Task: estimate the DFT (PBEsol) result for Li2PtF6 (lithium platinum fluoride) (space group Fm-3m) (remark: without LO-TO splitting).
Answer: top zone-centre optical mode 624 cm⁻¹

Q: What does MACE-MPA-0 (machine-learned potential) give for Mn3Co2 intermetallic (space group C2/c) (remark: without LO-TO splitting)?
A: The top zone-centre optical mode is 218 cm⁻¹.

Task: estimate the rVV10 result for C8H10N2O3 (space group Cc) (at 4 GPa) (remark: without LO-TO splitting).
Answer: top zone-centre optical mode 3239 cm⁻¹

Q: What does MACE-MPA-0 (machine-learned potential) give for BaCaY2O8 (barium calcium yttrium oxide) (space group Cm) (remark: without LO-TO splitting)?
A: The top zone-centre optical mode is 936 cm⁻¹.

Task: estimate the MACE-MPA-0 (machine-learned potential) result for BeCdSnGeP4 (space group I-4) (remark: without LO-TO splitting).
Answer: top zone-centre optical mode 462 cm⁻¹

Q: What does HSE12s give for BeNi2Si (beryllium nickel silicide) (space group P4/mmm) (remark: without LO-TO splitting)?
A: The top zone-centre optical mode is 444 cm⁻¹.

Task: estimate the MACE-MPA-0 (machine-learned potential) result for Hf3Zr2C4N (space group R3m) (remark: without LO-TO splitting).
Answer: top zone-centre optical mode 665 cm⁻¹

Q: What does PET-OMat-S (machine-learned potential) give for CoCd2 intermetallic (space group Fddd) (remark: without LO-TO splitting)?
A: The top zone-centre optical mode is 214 cm⁻¹.

Q: What does HSE06+D3(BJ) give for C18Br6 (space group Fdd2) (under 1.5 GPa pressure) (remark: without LO-TO splitting)?
A: The top zone-centre optical mode is 2284 cm⁻¹.

Task: estimate the rev-vdW-DF2 result for SrGeH6 (space group Fm-3m) (remark: without LO-TO splitting).
Answer: top zone-centre optical mode 1850 cm⁻¹

Task: estimate the PET-OMat-S (machine-learned potential) result for ScRuSn5 (space group P4/mmm) (remark: without LO-TO splitting).
Answer: top zone-centre optical mode 170 cm⁻¹

Task: estimate the hybrid DFT (HSE06) result for SrYMg4Pt2 intermetallic (space group Amm2) (remark: without LO-TO splitting).
Answer: top zone-centre optical mode 262 cm⁻¹

Task: estimate the r2SCAN+D3(BJ) result for C8H5NiS5 (space group P21) (remark: without LO-TO splitting).
Answer: top zone-centre optical mode 3254 cm⁻¹

Task: estimate the PET-OMat-S (machine-learned potential) result for TaMnAu6 intermetallic (space group C2/m) (remark: without LO-TO splitting).
Answer: top zone-centre optical mode 157 cm⁻¹

Q: What does DFT (PBEsol) give for Na2PtS2 (sodium platinum sulfide) (space group Immm) (remark: without LO-TO splitting)?
A: The top zone-centre optical mode is 354 cm⁻¹.

Q: What does PET-OMAD-S (machine-learned potential) give for Ag2Au6GeSb (space group C2) (remark: without LO-TO splitting)?
A: The top zone-centre optical mode is 148 cm⁻¹.